crystal & case & theory & remark & mean bond distance of the stretching bonds [Å] \\
\hline
α-cristobalite SiO2(101) with a single-silanol density of 4.9 nm⁻² & band of the O-H stretch of OH bonded to Hf and Ta (one mode per cell) at the reacting site after the step Ta-O-H* + HfCl4 → Ta-O-HfCl3* + HCl (earlier: TaCl5 binds at O-H and loses Cl as HCl, then H2O replaces the grafted group's Cl with OH, releasing HCl (four times)), 1.6 nm² surface cell & rev-vdW-DF2 & the product may have lower forms & 0.972 \\